Computed values

| formula | symmetry | system | method | result |
|---|---|---|---|---|
| ThCr2Si2-type Co2Si2Sr(103) slab | #139 | NM calculation | r2SCAN | surface energy 1.36 J m-2 |
| MoN4TiZn2 | #160 | - | r2SCAN | density ρ 6.54 g cm⁻³; formation energy ΔE_cp relative to the most competing phases 80 meV/atom; energy of cohesion 4.75 eV per atom |
| MgBeS2 | I-42d | - | r2SCAN+rVV10 | V/N 18.0 Å³ per atom |
| SrCdAlF7 | P21/c | - | r2SCAN | V/N 12.5 Å³ per atom |
| NbTe5 | #63 | - | r2SCAN+rVV10 | V/N 32.3 Å³ per atom |
| Li2N6Ti3V | #12 | - | r2SCAN | calculated band gap E_g 0.00 eV |
| CMn2V2 | #129 | - | r2SCAN | V/N 11.7 Å³ per atom |
| CoS6Ta2 | #2 | - | r2SCAN+rVV10 | formation enthalpy -0.91 eV per atom |